Crystal & Space group & System & Method & Remark & Surface energy [J/m2] \\
\hline
Au$_{6}$Ag$_{2}$Ge & No. 65 & (110) surface, 13.8 Å thin film & TM & doubtful: it includes the strain energy of another functional's geometry & 1.1 \\
ZrAu$_{2}$Al & No. 194 & (10-10) surface, 7.6 Å thin film & PET-OMat-S (machine-learned potential) & - & 1.5 \\
TiRhCu$_{2}$ & No. 139 & (100) surface, 5.3 Å thin film & MACE-MPA-0 (machine-learned potential) & - & 1.9 \\
SrAuBiSe$_{3}$ & No. 11 & (010) surface, 12.2 Å thin film & DFT-LDA & doubtful: it includes the strain energy of another functional's geometry & 0.6 \\
YGe & I41/amd & (001) surface, 5.3 Å film & r²SCAN+rVV10 & doubtful: it includes the strain energy of another functional's geometry & 1.1 \\
IrSbS & Pca21 & (010) surface, 18.1 Å film & DFT (PBEsol) & - & 1.7 \\
MgAgCu$_{2}$ & No. 139 & (100) surface, 5.8 Å thin film & DFT-LDA & doubtful: it includes the strain energy of another functional's geometry & 1.5 \\
Mg2HfPt3 & P-3m1 & (10-10) surface, 11.8 Å film & r²SCAN+D3(BJ)-ATM & - & 1.9 \\